We ran harmonic transition-state theory on r²SCAN+rVV10//rev-vdW-DF2 on the reaction Mo((CH3)3CN)2(N(CH3)2)2* → Mo(CH3C(CH2)(CH3)N)((CH3)3CN)(N(CH3)2)2* + H* on Mo(110) precovered with 9.1 NH per nm² (1.75 nm² cell) (remark: the same calculation in rev-vdW-DF2 missed its lab check on clean surfaces' barriers; the layer rearranges into a higher form than its reference, and a lower one may exist; getting through the layer probably has a higher barrier; may be too fast, as any rise to the separated fragments isn't counted) and found that its log10 of the reaction probability per collision from the gas (300 °C, if the layer doesn't block it) is -1.2.

We ran harmonic transition-state theory on optB88-vdW//rev-vdW-DF2 on the reaction Ru(C6H6)(chd)* → Ru(cyclo[CH2CHCHCHCHCH])(C6H6)* + H* on Ru(0001) precovered with 1.3 chd per nm² (1.59 nm² cell, chd: 1,3-cyclohexadiene) (remark: the same calculation in rev-vdW-DF2 missed its lab check on clean surfaces' barriers; the search may have missed a lower arrangement of the layer; any barrier to entering the layer is left out; may be too fast, as any rise to the separated fragments isn't counted) and found that its log10 of the reaction probability per collision from the gas (300 °C, if the layer doesn't block it) is -0.5.